We ran PET-MAD-S 1.6 (machine-learned potential) on a (100)-oriented surface of Sn4In2NiSc2 (Cmmm, orthorhombic) (8.5 Å film) and found that its surface energy per unit area is 0.97 J m⁻².

When neutral antisite Pd on the Zn sublattice (14-fold site) in SnGaZn2Pd4 (P4/mmm, tetragonal) (32-atom cell) is calculated with DFT-HSE06 (remark: doubtful: the average over energy may be far from the value at the Fermi level itself, and can even change the other way), the DOS near EF (about ±0.4 eV) is 0.283 states/eV per atom.

When substitutional Si on the Al site (7-fold site) in Al3Cu2Sr (Cmcm, orthorhombic) (1 in 12) is calculated with DFT-r2SCAN, the DOS near EF (about ±0.4 eV) is 0.206 states/eV per atom.

We ran DFT-PBEsol on a (010)-oriented surface of B4P2AsSb (Cm, monoclinic) (6.7 Å film) and found that its surface energy per unit area is 1.63 J m⁻².

We ran HSEsol on a (11-20)-oriented surface of ordered TiW0.5Mo0.5C2 (R3m, rhombohedral) (7.6 Å film) and found that its vacuum work function is 3.99 eV.

We ran r²SCAN+rVV10 on a neutral Mo-site vacancy in TiMoTe4 (P-6m2, hexagonal) (24-atom cell, from the pure elements) and found that its formation energy E_f is 3.31 eV.

We ran DFT-r2SCAN on PdPt3P2Te6 (C2/m) and found that its mean bond length at the Pd site for 6-fold coordination is 2.616 Å and its mean bond length at the Pt site for 6-fold coordination is 2.635 Å.

We ran PET-OMat-S+D3(BJ) (machine-learned potential) on AlScCl6 (R3, rhombohedral) and found that its Hill-averaged shear modulus GH is 9.50 GPa, its Young's modulus (Voigt–Reuss–Hill average) is 24.33 GPa, its maximum zone-centre phonon frequency ω_max of the modelled cell is 392.8 cm^-1, its ΔH_mix relative to ScCl3 (R-3) and AlCl3 (R-3) is 7.653 meV per atom and its Hill-averaged Poisson ratio is 0.281.

When the (11-20) surface of LaAlSi2 (P-3m1) (10.4 Å film) is calculated with r²SCAN+SOC (remark: doubtful: it includes the strain energy of another functional's geometry), the surface energy per unit area is 0.96 J m⁻².

We ran DFT-PBEsol on SnSc3O (P4/mbm, tetragonal) and found that its DOS near EF (about ±0.2 eV) is 0.875 states/eV per atom.

When NiHfY (P4/nmm, tetragonal) is calculated with MACE-MPA-0 (machine-learned potential), the C44 is 21.75 GPa, the Hill-averaged Poisson ratio is 0.331, the longitudinal wave speed cL in a polycrystal is 3.790 km/s, the speed of sound (shear waves, polycrystal) is 1.905 km/s and the ΘD (elastic) is 227.6 K.

We ran DFT-PBEsol on substitutional Zn on the Ir site in A15 IrTi3 (Pm-3n, cubic) (1 in 8) and found that its DOS near EF (about ±0.4 eV) is 1.287 states/eV per atom.